First-principles data

Task: estimate the HSE result for BaNa2SiSe4 [I-42m].
Answer: calculated lowest direct bandgap 3.185 eV

Q: What does GGA-PBEsol give for the SrRbCl3 (100) surface [Pnma] (7.9 Å thick layer)?
A: The calculated lowest direct bandgap is 4.726 eV.

Q: What does HSE12 give for the (100) surface of AcOBr [P4/nmm] (8.5 Å film)?
A: The calculated lowest direct bandgap is 5.293 eV.

Q: What does r²SCAN give for the ordered CdS0.4Se0.6 (11-20) surface [R3m] (6.3 Å thick layer)?
A: The calculated lowest direct bandgap is 1.978 eV.

Task: estimate the LDA result for Zr3Ca2O8 [C2/m].
Answer: calculated lowest direct bandgap 3.811 eV

Q: What does N12-SX give for Rb2TeSe2 [Cmc21]?
A: The calculated lowest direct bandgap is 1.645 eV.

Q: What does GAM give for the ZnCd2Te3 (100) surface [C2] (20.2 Å thick layer)?
A: The calculated lowest direct bandgap is 1.204 eV.

Q: What does HSE give for the (11-20) surface of rubidium hexafluorobismuthate (RbBiF6) [R-3] (11.7 Å thick layer)?
A: The calculated lowest direct bandgap is 5.370 eV.

Q: What does HSE06+D3 give for a 2D form of ZrHf2Se4Te2 [Cm] (2L)?
A: The calculated lowest direct bandgap is 0.727 eV.

Q: What does HSE give for ordered Si0.5Sn0.5 [P63mc]?
A: The calculated lowest direct bandgap is 0.748 eV.

Q: What does HSE03 give for the CuPS (010) surface [Pnma] (5.3 Å thick layer)?
A: The calculated lowest direct bandgap is 1.940 eV.

Task: estimate the HSE result for the NaSO4 (001) surface [P-1] (5.8 Å thick layer).
Answer: calculated lowest direct bandgap 6.788 eV